Calculated properties

orthorhombic Ti2HfN3 [Immm] by DFT (r2SCAN) → transition temperature T_c calculated with μ* set to 0.10 14 K, transition temperature T_c calculated with μ* set to 0.16 8.4 K
trigonal ordered Mg0.5Zn0.5O [P3m1] by DFT (r2SCAN) → piezoelectric stress coefficient e_33 maximized over crystal orientation 1.51 C m⁻², maximum longitudinal piezoelectric strain coefficient 16.4 pC/N, largest shear piezoelectric modulus d 20.2 pC/N, hydrostatic piezoelectric strain coefficient (magnitude) 2.3 pC/N, piezoelectric voltage constant g_33 maximized over crystal orientation 164 mV m/N, maximum k_t² 15.9 %
fcc lanthanum trihydride by HSE06+SOC → intrinsic Seebeck coefficient at 300 K 48 μV/K, intrinsic Seebeck coefficient at 600 K 17 μV/K, intrinsic Seebeck coefficient at 900 K -5 μV/K
monoclinic trizinc diantimonide (Zn3Sb2) [C2/m], p-type carriers by r2SCAN+SOC (remark: The undoped crystal's own electrons and holes change the coefficient by 10 μV/K or more up to 10²⁰ per cm³ at 300 K, up to 10²⁰ at 600 K and up to 10²⁰ at 900 K, and the second set's often at heavier doping and lower temperature too. Those values, of which some even have their sign reversed, hang on the overlap, and on giving electrons and holes the same relaxation time. r2SCAN can close a real gap. HSE06 gives these bands no gap) → Seebeck coefficient at 900 K and a carrier concentration of 1e+18 cm⁻³ -41 μV/K, Seebeck coefficient at 900 K and a carrier concentration of 1e+19 cm⁻³ -36 μV/K, Seebeck coefficient at 900 K and a carrier concentration of 1e+20 cm⁻³ 17 μV/K, Seebeck coefficient at 900 K and a carrier concentration of 1e+21 cm⁻³ 71 μV/K
tetragonal GaAgSiS4 [I-4] by DFT (r2SCAN) → centre of the most intense infrared absorption band 523 cm-1, maximum IR mode intensity 964 km/mol, ΣI_IR 2553 km/mol, highest polar longitudinal optical phonon frequency 552 cm-1
Ag2ZnGeTe4 [I-4] by r2SCAN+SOC (remark: The undoped crystal's own electrons and holes change the coefficient by 10 μV/K or more up to 10¹⁹ per cm³ at 600 K and up to 10¹⁹ at 900 K, and the second set's often at heavier doping and lower temperature too. Those values, of which some even have their sign reversed, hang on the gap, and on giving electrons and holes the same relaxation time. r2SCAN usually makes a gap too narrow. HSE06 gives these bands a gap of 0.72 eV) → intrinsic carrier conc. (T = 300 K) 1.2e+16 per cm³, intrinsic carrier conc. (T = 600 K) 1e+18 per cm³, intrinsic carrier conc. (T = 900 K) 7.3e+18 per cm³
beta-zinc tetraborate, negative charge carriers (e⁻) by r2SCAN+SOC → Seebeck coefficient at 900 K and a carrier concentration of 1e+18 cm⁻³ -596 μV/K, Seebeck coefficient at 900 K and a carrier concentration of 1e+19 cm⁻³ -398 μV/K, Seebeck coefficient at 900 K and a carrier concentration of 1e+20 cm⁻³ -211 μV/K, Seebeck coefficient at 900 K and a carrier concentration of 1e+21 cm⁻³ -88 μV/K
monoclinic ZrTeSeS [P2_1/m], at 600 K by r2SCAN+rVV10 → cubic force at classical thermal amplitudes (% of harmonic) 25, percentage contribution of four-phonon processes to the scattering of heat-carrying phonons 9, tunnelling contribution as a percentage of thermal conductivity 7
Li3BS3 [Pnma] by DFT (r2SCAN) (remark: without LO-TO splitting) → top zone-centre optical mode 860 cm-1
rhombohedral GeSb2Se4 [R3m] by r2SCAN+rVV10 → phonon band centre 111 cm-1, first-moment Debye temperature 212 K, maximum phonon gap width Δω_max 0 cm-1, zero-point energy 20.6 meV/atom, specific heat at constant volume at 298 K 0.269 J g⁻¹ K⁻¹
orthorhombic Ir5Mn3 [Cmmm] by DFT-PBEsol → ω_p for majority-spin electrons 4.0 eV, majority-spin DOS at E_F 0.47 per eV per atom, EPC constant λ (majority spin) 0.50, λ_tr (majority spin) 0.53, plasma frequency of the minority-spin carriers 3.3 eV, minority-spin electronic density of states N_↓(E_F) 0.20 per eV per atom
Cs2Ag2PaTe4 [C2/m], at 300 K by r2SCAN+rVV10 → cubic force at classical thermal amplitudes (% of harmonic) 25, percentage contribution of four-phonon processes to the scattering of heat-carrying phonons 23, tunnelling contribution as a percentage of thermal conductivity 16